First-principles data

Calculations on BiAlCdTe (space group R3m) with DFT (PBEsol) yield a formation enthalpy of -0.14 eV per atom.
With PBEsol on HSE06 bands+SOC, we obtain for B4N3P (space group Cm) ((001)-plane biaxial strain: -1%) a direction-averaged μ_e at room temperature of 492.3 cm2/V·s, an average in-plane electron mobility at room temperature (strain plane) of 450.6 cm2/V·s, an out-of-plane component of the electron mobility μ_n under in-plane strain (300 K) of 575.7 cm2/V·s, a one-third of the trace of the hole mobility tensor at room temperature of 413.0 cm2/V·s and an average hole mobility in the strained plane at room temperature of 495.8 cm2/V·s.
With GAM, we obtain for TaGe2 (space group Fddd) (remark: doubtful: it relaxed to a cell whose proportions differ from the given one's by over 8%) a formation enthalpy of -0.32 eV per atom.
With DFT (PBEsol), we obtain for AlNi2Mo (space group P63/mmc) a calculated energy band gap of 0.00 eV.